Computed values

Hg<sub>2</sub>La (P6/mmm) | r2SCAN+rVV10 | bulk modulus B 60 GPa
(021) HgRb<sub>2</sub>Se<sub>2</sub> surface (Pbam) | r2SCAN+rVV10 | valence band maximum below the vacuum level 4.50 eV